DFT results

Compound; Space group; Theory; Result
As2Fe2H2O10Zn; P21/c; r2SCAN+U; "bulk-to-shear modulus ratio 1.96; longitudinal elastic wave velocity (v_l) 6.22 km s⁻¹; transverse sound velocity 3.43 km s⁻¹; average acoustic velocity 3.82 km s⁻¹; θ_Debye 511 K; κ_min 1.5 W m⁻¹ K⁻¹"
Na3Tm2ScS6; C2/m; r2SCAN meta-GGA; "5d orbital population per Tm atom (occupied states) 1.8; 3d orbital population per Sc atom (occupied states) 1.5; 3p orbital population per S atom (occupied states) 4.9; sulfur 3p band centre (filled states only, valence band top at zero) -1.75 eV"
MnPdRh2S8; P2/m; r2SCAN meta-GGA; "3d orbital population per Mn atom (occupied states) 5.3; occupied Mn 3d band center relative to the Fermi level -3.47 eV; 4d orbital population per Pd atom (occupied states) 9.0; occupied Pd 4d band center relative to the Fermi level -3.34 eV; 4d orbital population per Rh atom (occupied states) 8.0; occupied Rh 4d band center relative to the Fermi level -3.37 eV"
Mg3WN3; Cmcm; r2SCAN meta-GGA; "plasma frequency 2.60 eV; r.m.s. Fermi speed 9.23 ×10⁵ m/s; ρ·λ 70.2 ×10⁻¹⁶ Ω m²; ω_p,min 0.38 eV; largest principal plasma frequency 4.47 eV; ρ_0λ along the best axis 23.9 ×10⁻¹⁶ Ω m²"